Calculated properties

Q: What does DFT (PBEsol) give for the (10-13) surface of GdZnGaGe2 [P3m1]?
A: The surface energy is 0.89 J/m².

Task: estimate the r2SCAN meta-GGA result for the (211) surface of Y3In5O12 [Ia-3d] (remark: may be polar).
Answer: surface energy 1.36 J/m²

Task: estimate the r2SCAN meta-GGA result for the (11-29) surface of Au7Tl2 [R-3m] (remark: perhaps lowered by a distortion).
Answer: surface energy 0.63 J/m²

Task: estimate the DFT (PBEsol) result for orthorhombic MgCoGa(110) [#74].
Answer: surface energy 1.47 J/m²

Task: estimate the r2SCAN meta-GGA result for antifluorite Rh2As(110).
Answer: surface energy 1.64 J/m²

Q: What does r2SCAN meta-GGA give for monoclinic CaNbO4(100) [#14] (another cut) (remark: may be polar)?
A: The surface energy is 0.90 J/m².

Q: What does r2SCAN+D4 give for triclinic C18S2F10(110) [#2]?
A: The surface energy is 0.08 J/m².

Task: estimate the r2SCAN meta-GGA result for the (316) surface of Au7ZnAl2 [I4/mmm].
Answer: surface energy 0.93 J/m²

Task: estimate the r2SCAN meta-GGA result for cubic Ba6ZrO8(100) [#225].
Answer: surface energy 0.46 J/m²

Q: What does r2SCAN meta-GGA give for monoclinic ordered Mg0.8Zn0.2O(31-2) [#12]?
A: The surface energy is 1.03 J/m².

Task: estimate the r2SCAN meta-GGA result for orthorhombic Fe2Rh5Ge(031) [#55].
Answer: surface energy 2.18 J/m²

Task: estimate the r2SCAN meta-GGA result for monoclinic Cu2HgGeSeS3(110) [#8].
Answer: surface energy 0.42 J/m²